Computed values

Fe2Hf3Si4 [C2/m], (010) surface, 3.9 Å film by r2SCAN meta-GGA (remark: doubtful: the reference from which the result counts may be unsound) => surface formation energy 1.92 J/m2
NaGeSb [P63mc], (10-10) surface, 7.0 Å film by DFT (PBEsol) => surface formation energy 0.59 J/m2
WAl [Fd-3m], (111) surface, 10.8 Å film by HSE06 hybrid DFT (remark: doubtful: it includes the strain energy of another functional's geometry) => surface formation energy 2.31 J/m2
Au$_{5}$PdCa$_{6}$ (010) surface [Cmmm, orthorhombic], film 15.1 angstroms in thickness by r2SCAN meta-GGA => surface formation energy 0.71 J/m2
BiKTe$_{2}$ (10$\bar{1}$0) surface [R$\bar{3}$m, rhombohedral], film 3.9 angstroms in thickness by PET-OMat-S (machine-learned potential) => surface formation energy 0.30 J/m2
AlPd$_{2}$Y$_{2}$ (101) surface [P4/mbm, tetragonal], film 11.7 angstroms in thickness by SCAN+rVV10 (remark: doubtful: it includes the strain energy of another functional's geometry) => surface formation energy 1.45 J/m2
Pd$_{2}$P (111) surface [Fm$\bar{3}$m, cubic], film 9.8 angstroms in thickness by DFT (PBEsol) => surface formation energy 0.89 J/m2
InAuPt$_{2}$La$_{3}$Mg$_{2}$ (010) surface [Amm2, orthorhombic], film 13.2 angstroms in thickness by r2SCAN meta-GGA => surface formation energy 1.15 J/m2
ZrSbSe (100) surface [Immm, orthorhombic], film 3.8 angstroms in thickness by PET-OMAD-S (machine-learned potential) => surface formation energy 0.91 J/m2
GaRhZr (10$\bar{1}$0) surface [P$\bar{6}$2m, hexagonal], film 18.7 angstroms in thickness by vdW-DF2 (remark: doubtful: it includes the strain energy of another functional's geometry) => surface formation energy 1.45 J/m2
Cu2Si [P-62m], (10-10) surface, 4.0 Å film by DFT-LDA (remark: doubtful: it includes the strain energy of another functional's geometry) => surface formation energy 1.48 J/m2
PtV$_{3}$N (100) surface [C2/m, monoclinic], film 17.6 angstroms in thickness by r2SCAN meta-GGA => surface formation energy 2.66 J/m2
PtRuBaO$_{6}$ (11$\bar{2}$0) surface [P312, trigonal], film 5.3 angstroms in thickness by r2SCAN meta-GGA => surface formation energy 0.74 J/m2
BaCa2Mg2Sn2 [R-3m], (10-11) surface, 13.0 Å film by HSE06 hybrid DFT (remark: doubtful: it includes the strain energy of another functional's geometry) => surface formation energy 0.76 J/m2
Fe$_{3}$Ti$_{2}$Sb$_{2}$ (11$\bar{2}$0) surface [R3m, rhombohedral], film 10.4 angstroms in thickness by HSE06 hybrid DFT (remark: doubtful: it includes the strain energy of another functional's geometry) => surface formation energy 2.11 J/m2
Sn$_{2}$NiAuBa (100) surface [P4/nmm, tetragonal], film 4.7 angstroms in thickness by r2SCAN+rVV10 => surface formation energy 0.84 J/m2
MoPt2-type Pt$_{2}$W (010) surface, film 5.9 angstroms in thickness by HSE06 hybrid DFT (remark: doubtful: it includes the strain energy of another functional's geometry) => surface formation energy 3.34 J/m2
ZnCd$_{4}$SeTe$_{4}$ (010) surface [Cm, monoclinic], film 8.9 angstroms in thickness by PET-MAD-S 1.6 (machine-learned potential) => surface formation energy 0.29 J/m2
CuAgLa$_{2}$ (110) surface [P4/mmm, tetragonal], film 10.5 angstroms in thickness by PET-OMAD-S (machine-learned potential) => surface formation energy 0.72 J/m2
Pb3CdS2Se2 [R-3m], (10-10) surface, 3.6 Å film by DFT-LDA (remark: doubtful: it includes the strain energy of another functional's geometry) => surface formation energy 0.54 J/m2
Co$_{4}$ZrGe$_{6}$ (001) surface [I$\bar{4}$2m, tetragonal], film 4.3 angstroms in thickness by HSE06 hybrid DFT (remark: doubtful: it includes the strain energy of another functional's geometry) => surface formation energy 1.68 J/m2
Zr3PtNi2Zn3 [P-62m], (10-10) surface, 18.0 Å film by DFT-LDA (remark: doubtful: it includes the strain energy of another functional's geometry) => surface formation energy 2.31 J/m2
Co4Ni [Immm], (001) surface, 18.3 Å film by PET-OMat-S (machine-learned potential) => surface formation energy 2.55 J/m2
BeLiAs (11$\bar{2}$0) surface [P6$_{3}$mc, hexagonal], film 3.8 angstroms in thickness by rev-vdW-DF2 (remark: doubtful: it includes the strain energy of another functional's geometry) => surface formation energy 0.88 J/m2
PdSrBa$_{2}$ (010) surface [Immm, orthorhombic], film 12.1 angstroms in thickness by LDA (VWN) (remark: doubtful: it includes the strain energy of another functional's geometry) => surface formation energy 0.44 J/m2
AuPdSc$_{2}$ (110) surface [P4/mmm, tetragonal], film 4.7 angstroms in thickness by MACE-MPA-0 (machine-learned potential) => surface formation energy 0.99 J/m2
Zn$_{2}$Rh$_{3}$Mo (101) surface [P4/mmm, tetragonal], film 5.4 angstroms in thickness by DFT (PBEsol) => surface formation energy 2.34 J/m2
Y$_{6}$C$_{2}$PS$_{3}$ (010) surface [C2/m, monoclinic], film 5.6 angstroms in thickness by HSE12 (remark: doubtful: it includes the strain energy of another functional's geometry) => surface formation energy 2.00 J/m2
ZrY$_{2}$Sb$_{3}$ (100) surface [I4/mmm, tetragonal], film 8.5 angstroms in thickness by MACE-MPA-0 (machine-learned potential) => surface formation energy 0.90 J/m2
SnTi$_{4}$N$_{2}$O (11$\bar{2}$0) surface [P$\bar{6}$m2, hexagonal], film 7.6 angstroms in thickness by HSE06 hybrid DFT (remark: doubtful: it includes the strain energy of another functional's geometry) => surface formation energy 1.75 J/m2
NaSnF2Br [P21/m], (010) surface, 4.0 Å film by DFT-LDA (remark: doubtful: it includes the strain energy of another functional's geometry) => surface formation energy 0.23 J/m2
BaSi [Pnma], (010) surface, 4.1 Å film by DFT (PBEsol) => surface formation energy 0.61 J/m2